compound  symmetry  method  average volume per atom [Å^3/atom]
SrCaMnS3  #62  DFT-r2SCAN  22.9
CsAtCl2  #166  r²SCAN+rVV10  35.5